Computed values

Compound, Symmetry, Method, Nearest-neighbour Gd–Cl distance [Å], Nearest-neighbour Gd–Se distance [Å]
orthorhombic GdSeCl, Pmmn, r²SCAN+rVV10, 2.69, 2.85